compound; case; method; remark; open-circuit longitudinal sound velocity along the c axis [km/s]
Zn0.67Mg0.33O (wurtzite), Si content 4.17% of cation sites, compensating cation vacancies 4.17% of cation sites; unstressed, disorder represented by a single Zn28Mg16Si2O48 quasirandom cell; LDA; not checked against measurements; 6.49
wurtzite ZnS alloyed with Mg at 33.3% of the cation sites; unstressed, disorder represented by a single Zn32Mg16S48 quasirandom cell; r²SCAN; not checked against measurements; 6.14